{"compound": "ZnSb2F12", "space_group": "P-1", "system": "(011) surface, ending in F over F and F", "method": "r2SCAN+rVV10", "theoretical E_g(surface) [eV]": 4.78}
{"compound": "bismuthinite (Bi2S3)", "space_group": "Pnma", "system": "(100) slab, terminated by S over Bi, from the bulk band edges", "method": "r2SCAN+rVV10", "electron affinity χ [eV]": 4.2}
{"compound": "HgZnSe2", "space_group": "Pna21", "system": "(010) surface, ending in Se over HgZn", "method": "r2SCAN+rVV10", "theoretical E_g(surface) [eV]": 0.52}
{"compound": "(010) Mg3SeS2 surface", "space_group": "Immm", "system": "terminated by Mg3SeS2 over Mg3SeS2, from the bulk band edges", "method": "HSE06", "ionization potential [eV]": 5.6}
{"compound": "Tl4Nb2S11", "space_group": "P-1", "system": "(001) surface, ending in S over Tl", "method": "r2SCAN+rVV10", "half the trace of the surface stress tensor (tensile positive) [N/m]": 0.3}
{"compound": "CuGa0.875Al0.125S2", "space_group": "I-42d", "system": "random substitutional alloy", "method": "r2SCAN", "volume per atom [Å3/atom]": 19}
{"compound": "alpha-Mg3Bi2", "space_group": "P-3m1", "system": "Bi vacancy", "method": "r2SCAN+rVV10 with HSE06 band edges", "remark": "further charges may be stable", "(+1/0) thermodynamic transition level above the valence band edge [eV]": 0.24, "(+1/0) thermodynamic transition level below the conduction band edge [eV]": 0.00}
{"compound": "BiGaIr2S6", "space_group": "P21/m", "system": "S self-interstitial", "method": "HSE06", "remark": "further charges may be stable", "(0/-2) thermodynamic transition level above the valence band edge [eV]": 1.45, "(0/-2) thermodynamic transition level below the conduction band edge [eV]": 0.19}
{"compound": "Ga4AsP3", "space_group": "P-43m", "system": "neutral Ga-site vacancy, Ga-rich chemical potentials", "method": "r2SCAN", "formation energy of the unrelaxed defect [eV]": 4.71}
{"compound": "AgCu2NbSe4", "space_group": "P-42m", "system": "V on Nb's site, in the growth that favours it most", "method": "r2SCAN+rVV10 with HSE06 band edges", "E_f(q = 0, E_F = E_VBM) [eV]": 0.17, "E_f(q = -1, E_F = E_VBM) [eV]": 1.84, "E_f(q = -2, E_F = E_VBM) [eV]": 4.22}
{"compound": "Zr2Pt2GaBi", "space_group": "I-42d", "system": "(001) surface, ending in half a plane of Pt over Zr2GaBi", "method": "r2SCAN", "half the trace of the surface stress tensor (tensile positive) [N/m]": 1.6}
{"compound": "(100) Gd2US5 surface", "space_group": "Pnma", "system": "terminated by half a plane of S over U, from the bulk band edges", "method": "r2SCAN", "electron affinity χ [eV]": 3.7}
{"compound": "stannite Cu2ZnSiS4", "system": "Si-site vacancy", "method": "HSE06", "(+2/+1) thermodynamic transition level above the valence band edge [eV]": 0.27, "(+2/+1) thermodynamic transition level below the conduction band edge [eV]": 2.27, "(-1/-2) thermodynamic transition level above the valence band edge [eV]": 1.21, "(-1/-2) thermodynamic transition level below the conduction band edge [eV]": 1.33, "(-2/-3) thermodynamic transition level above the valence band edge [eV]": 1.63, "(-2/-3) thermodynamic transition level below the conduction band edge [eV]": 0.91}
{"compound": "ZnPdF6", "space_group": "R-3", "system": "H interstitial, defect formation energy minimized over growth conditions", "method": "r2SCAN with HSE06 band edges", "E_f(q = +1, E_F = E_VBM) [eV]": -1.49, "E_f(q = 0, E_F = E_VBM) [eV]": 1.13, "E_f(q = -1, E_F = E_VBM) [eV]": 4.26}
{"compound": "LiAsF6", "space_group": "R-3", "system": "substitutional Ge impurity at the As site, defect formation energy minimized over growth conditions", "method": "r2SCAN with HSE06 band edges", "remark": "further charges may be stable", "E_f(q = 0, E_F = E_VBM) [eV]": 0.29, "E_f(q = -1, E_F = E_VBM) [eV]": 4.23}
{"compound": "PbTe", "space_group": "Cmcm", "method": "r2SCAN+rVV10", "theoretical direct band gap [eV]": 1.22, "theoretical E_gap with SO coupling [eV]": 0.18, "measured": "PbTe (Fm-3m): band gap 0.32 eV (direct); PbTe (rocksalt, Fm-3m): smallest direct gap 0.32 eV (300 K)"}